Computed values

Formula & Space group & System & Theory & Remark & Result \\
\hline
rhombohedral ordered Hg0.5Cd0.5O & R-3m, rhombohedral & cadmium vacancy & r2SCAN with HSE06 band edges & further charges may be stable & (0/-2) CTL above the VBM 0.79 eV; (0/-2) CTL below the CBM 1.12 eV \\
wurtzite AlN & P6_3mc, hexagonal & silicon dopant on an aluminum site paired with a silicon dopant on an aluminum site & PBE0 & - & (+2/0) CTL above the VBM 5.20 eV \\
cubic NaBa4Sb3O12 & Im-3m, cubic & silicon dopant on an antimony site & r2SCAN with HSE06 band edges & further charges may be stable & (0/-1) CTL above the VBM 1.38 eV; (0/-1) CTL below the CBM 2.20 eV \\
monoclinic SrHg2O2Cl2 & P2_1/c, monoclinic & mercury on the strontium site & DD-RSH-CAM & further charges may be stable & (+2/0) CTL above the VBM 1.09 eV; (+2/0) CTL below the CBM 3.18 eV \\
α-SnSe & Pnma, orthorhombic & thulium dopant on a tin site & r2SCAN+rVV10 with HSE06 band edges & further charges may be stable; 4f levels left out & (+1/0) CTL above the VBM 1.04 eV; (+1/0) CTL below the CBM 0.00 eV \\
β-Al2TiO5 & Cmcm, orthorhombic & silicon dopant on an aluminum site & DFT-HSE06 & further charges may be stable & (+1/0) CTL above the VBM 3.96 eV; (+1/0) CTL below the CBM 0.79 eV \\
cubic SrTiO3 & - & promethium dopant on a strontium site & r2SCAN with HSE06 band edges & further charges may be stable; The perfect crystal gains by a distortion that a defect or a carrier set off in another calculation, so it is probably unstable at 0 K, and these numbers are for the undistorted form; 4f levels left out & (+1/0) CTL above the VBM 3.34 eV; (+1/0) CTL below the CBM 0.00 eV \\
tetragonal perovskite BaTiO3 & - & molybdenum dopant on a barium site & r2SCAN with HSE06 band edges & further charges may be stable; By its imaginary polar vibration the perfect crystal would distort at 0 K, and these numbers are for the undistorted form & (+4/+3) CTL above the VBM 1.89 eV; (+4/+3) CTL below the CBM 1.42 eV; (+3/+2) CTL above the VBM 1.99 eV; (+3/+2) CTL below the CBM 1.32 eV \\